Simulation summary

- HBr adsorbed on OH-terminated Si(111), with one OH on each top Si atom, molecularly adsorbed at 0.87 per nm²: HSE06-D3//r2SCAN+rVV10 (remark: not checked against measurements; an idealized termination; at best metastable, as a reacted form is lower in r2SCAN+rVV10) E_ads (negative for stable adsorption) -0.24 eV